DFT results

[GW (G₀W₀@PBE)] BiNbI8 [C2/m]: calculated minimum direct band gap = 1.011 eV